gamma′-Fe₄C, +2.4% uniaxial strain parallel to [110]
functional: PET-OMat-S (machine-learned potential)
energy difference ΔE with respect to the unstrained lattice: 1.818 meV per atom
uniaxial stress (+ tensile, − compressive): 2.194 GPa